Crystal  Case  Method  Remark  BE(O 1s) relative to E_vac of the surface prior to adsorption (single-line experimental calibration) [eV]  O 1s relative binding energy (substrate line set to zero) [eV]
non-crystalline SiO2 carrying 4.1 OH per nm² of surface  O atom (in C4H11O3Si; bonded to C and Si) of the adsorbed product of the step O-Si(OEt)3* + H2O → O-Si(OH)(OEt)2* + EtOH (earlier: Si(OEt)4 binds at O-H and loses OEt as EtOH), coverage 0.69 per nm²  HSE06 ΔSCF on r2SCAN+rVV10 geometries  its lab check passed, but had no case like this; one small patch, and a learned potential made the glass; the surface is metastable, as it has a lower form; the product may have lower forms  537.80  -0.37